DFT results

TlCu2La2 (Cmmm, #65) | r²SCAN | density ρ 8.19 g/cm³ | energy above the convex hull of competing phases 5 meV per atom | D(E_F) 0.80 per eV per atom
AlTa2HfC2 (P63/mmc, #194) | r²SCAN | density ρ 11.94 g/cm³ | energy above the convex hull of competing phases 2 meV per atom | cohesive energy per atom 7.62 eV per atom | D(E_F) 0.25 per eV per atom
Cu4Ca3Si4 (Immm, #71) | r²SCAN | density ρ 4.27 g/cm³ | energy above the convex hull of competing phases 74 meV per atom | cohesive energy per atom 4.05 eV per atom | D(E_F) 0.45 per eV per atom
MgCuP2O7 (P-1, #2) | r2SCAN+U | density ρ 3.69 g/cm³ | energy above the convex hull of competing phases -12 meV per atom
PtSiSb (Pbca, #61) | r²SCAN | density ρ 9.79 g/cm³ | energy above the convex hull of competing phases -23 meV per atom | cohesive energy per atom 4.82 eV per atom
RaSc(BO3)F2 (P-62c) | r²SCAN | density ρ 5.57 g/cm³ | energy above the convex hull of competing phases 29 meV per atom | cohesive energy per atom 6.29 eV per atom
barium gadolinium niobate double perovskite (I4/m, #87) | r²SCAN | density ρ 6.71 g/cm³ | energy above the convex hull of competing phases -56 meV per atom | cohesive energy per atom 6.50 eV per atom
Y2CTe (P63/mmc, #194) | r²SCAN | density ρ 5.87 g/cm³ | energy above the convex hull of competing phases -31 meV per atom | cohesive energy per atom 5.62 eV per atom | D(E_F) 0.09 per eV per atom
Sr3CaTi4O12 (C2) | HSE06 | density ρ 4.88 g/cm³ | energy above the convex hull of competing phases 10 meV per atom
Nb4Sr3O12 (Im-3, #204) | r²SCAN | density ρ 5.37 g/cm³ | energy above the convex hull of competing phases 2 meV per atom | cohesive energy per atom 6.56 eV per atom | D(E_F) 0.20 per eV per atom
SrSHBr (P63mc, #186) | r2SCAN+rVV10 | density ρ 3.22 g/cm³ | energy above the convex hull of competing phases 38 meV per atom | cohesive energy per atom 3.77 eV per atom
indium antimonide-I | r²SCAN | density ρ 5.58 g/cm³ | energy above the convex hull of competing phases -233 meV per atom | cohesive energy per atom 2.72 eV per atom | D(E_F) 0.00 per eV per atom; vs lab value: density 5.78 g/cm³ (300 K), cohesive energy 2.8 eV per atom (zincblende)
In4K (I4/mmm, #139) | r2SCAN+rVV10 | density ρ 5.66 g/cm³ | energy above the convex hull of competing phases -42 meV per atom | cohesive energy per atom 2.54 eV per atom | D(E_F) 0.23 per eV per atom
Ni8U (I4/mmm, #139) | r²SCAN | density ρ 11.21 g/cm³ | energy above the convex hull of competing phases 54 meV per atom | cohesive energy per atom 4.83 eV per atom | D(E_F) 0.59 per eV per atom
In5Ir2Sc4 (P2/m, #10) | r²SCAN | density ρ 8.13 g/cm³ | energy above the convex hull of competing phases 9 meV per atom | cohesive energy per atom 4.52 eV per atom | D(E_F) 0.54 per eV per atom
SnTl3Cs (Cmcm, #63) | r2SCAN+rVV10 | density ρ 8.20 g/cm³ | energy above the convex hull of competing phases 23 meV per atom | cohesive energy per atom 2.39 eV per atom | D(E_F) 0.43 per eV per atom
BeZn2O3 (Cmc21, #36) | r2SCAN+rVV10 | density ρ 5.33 g/cm³ | energy above the convex hull of competing phases 17 meV per atom | cohesive energy per atom 4.73 eV per atom
Zr2GeTe (P63/mmc) | r²SCAN | density ρ 7.00 g/cm³ | energy above the convex hull of competing phases -22 meV per atom | cohesive energy per atom 5.40 eV per atom | D(E_F) 0.29 per eV per atom
Fe10Sr10O29 (Pmmm, #47) | r2SCAN+U | density ρ 5.48 g/cm³ | energy above the convex hull of competing phases 7 meV per atom | D(E_F) 0.10 per eV per atom
chalcopyrite zinc silicon arsenide | r²SCAN | density ρ 4.71 g/cm³ | energy above the convex hull of competing phases -107 meV per atom | cohesive energy per atom 3.24 eV per atom; vs lab value: density 4.7 g/cm³ (chalcopyrite)
InAg4Mg (C2/m, #12) | r²SCAN | density ρ 8.68 g/cm³ | energy above the convex hull of competing phases 7 meV per atom | cohesive energy per atom 2.70 eV per atom | D(E_F) 0.25 per eV per atom
Pd2Zr (I4/mmm, #139) | r²SCAN | density ρ 9.80 g/cm³ | energy above the convex hull of competing phases 12 meV per atom | cohesive energy per atom 5.42 eV per atom | D(E_F) 0.58 per eV per atom
VTi2O5 (P21/m, #11) | r2SCAN+U | density ρ 4.03 g/cm³
Mo5V6Ti (Cmmm, #65) | r²SCAN | density ρ 8.00 g/cm³ | energy above the convex hull of competing phases 24 meV per atom | cohesive energy per atom 5.17 eV per atom | D(E_F) 0.89 per eV per atom